First-principles data

hybrid DFT (HSE06) run on MnInTiSe3 (P21/m) finished: computed minimum direct energy gap = 1.38 eV
r2SCAN+rVV10 run on triclinic Li2C2O2N8·4H2O (P-1) finished: C44 = 14.0 GPa, C55 = 21.2 GPa, C66 = 16.6 GPa, C14 = -2.3 GPa, C15 = -3.9 GPa, C16 = -9.3 GPa